DFT results

Formula & Space group & Case & Functional & Remark & Result & experiment \\
\hline
ZrTiPbO$_{2}$ & Cmcm, No. 63 & - & BEEF-vdW & - & net spin moment 0.22 μ_B/atom & - \\
TiHfTaGe$_{6}$ & P2, No. 3 & at 3 GPa & MACE-MPA-0 (machine-learned potential) & without LO-TO splitting & maximum zone-center phonon frequency (no LO-TO splitting) 288 cm^-1 & - \\
Fr$_{2}$K$_{2}$OI$_{2}$ & I4/mmm, No. 139 & - & GGA-PBEsol & doubtful & relative permittivity ε$_{r}$ (electronic contribution, averaged over directions) 3.341; directionally averaged long-wavelength refractive index 1.828 & - \\
Sn2Pb2In4Rb3K & I4mm & - & r2SCAN+rVV10 & doubtful & DOS within ~0.4 eV of E$_{F}$ 0.221 states/eV per atom & - \\
MgGa$_{4}$P$_{4}$S & R3m, No. 160 & - & r²SCAN & - & volume 20.8 Å^3/atom & - \\
PtNiGe$_{2}$ & Pmc2$_{1}$, No. 26 & - & optB88-vdW & - & DOS within ~0.2 eV of E$_{F}$ 0.330 states/eV per atom & - \\
MgTa$_{2}$Sn & P4/mmm, No. 123 & - & PET-MAD-S 1.6 (machine-learned potential) & - & E$_{f}$ 0.09 eV atom⁻¹ & - \\
Lu3ScB8 & P6/mmm & +2% biaxial strain in the (11-20) plane & r²SCAN & - & c-axis lattice parameter 3.724 Å; crystallographic density D$_{x}$ 8.078 g/cm³; average nearest-neighbor distance 2.103 Å; shortest B–neighbor distance in the first coordination shell 1.829 Å; d$_{max}$ from B to its first coordination shell 1.928 Å; relative change in the (11$\bar{2}$0) interplanar spacing -0.450 % & - \\
MgZn$_{5}$O$_{6}$ & P$\bar{3}$m1, No. 164 & - & LDA & doubtful: it includes the strain energy of another functional's geometry & E$_{f}$ -1.86 eV atom⁻¹ & - \\
yttrium orthoscandate (YScO$_{3}$) & Imma, No. 74 & - & HSE06 & - & a-axis length 5.601 Å; unit-cell parameter b 8.108 Å; c-axis lattice parameter 5.488 Å; crystallographic density D$_{x}$ 4.847 g/cm³; average nearest-neighbor distance 2.106 Å & YScO3 (perovskite, Pnma): density = 4.931 g/cm³ (from unit-cell volume) \\
NaRbS & P4$_{2}$/mmc, No. 131 & - & GGA-PBEsol & - & E$_{f}$ -0.94 eV atom⁻¹ & - \\
Y2PdSn3 & Cm & - & r²SCAN & - & E$_{f}$ -0.74 eV atom⁻¹ & - \\